Calculated properties

RbKZnBr$_{4}$ in Cmcm; r2SCAN; cell volume per atom: 37.7 Å^3/atom
Li$_{2}$Mg$_{4}$NiMnO$_{8}$ in C2/m; r2SCAN+rVV10; highest magnetic moment on any atom: 2.68 Bohr magnetons; saturation magnetisation μ_0M_s: 0.42 T; energy of the lowest non-ferromagnetic order relative to the ferromagnetic state: 38 meV per magnetic atom
HfCu in P2$_{1}$/m; PBE; shear modulus of elasticity: 35 GPa; elastic modulus (E): 96 GPa
Bi$_{2}$S$_{2}$BrCl in Pmm2; vdW-DF3-opt2; density ρ: 5.68 g/cm^3; energy relative to the most stable decomposition products: 54 meV per atom